DFT results

reaction RuO(dmpd)* → RuO* + dmpd* on Ru(10-11), dmpd: 2,4-dimethylpentadienyl by rev-vdW-DF2 -> length of the breaking Ru-C bond in the transition state 2.30 Å, imaginary frequency of the transition state (magnitude, rigid slab) 128 cm-1, net Bader charge of the adsorbate at the transition state -1.13 e, zero-point vibrational energy correction to the forward reaction barrier -0.09 eV